DFT results

compound, symmetry, system, functional, remark, energy per atom referenced to the P-3m1-ordered phase with 10% unlike pairs [meV per atom]
AsCNbZr, P3m1, -, PBEsol, doubtful, 9.625
BrHILu, P-3m1, "P-3m1-ordered, unlike-pair fraction 25%", PET-OMat-S (machine-learned potential), doubtful: it includes the strain energy of another functional's geometry, 0.460